Calculated properties

compound; symmetry; method; remark; m_h* (harmonic average over directions) [m_0]
Mg3Hf2ZrIr3Al3; Imm2, no. 44; DFT (PBEsol); doubtful; 0.625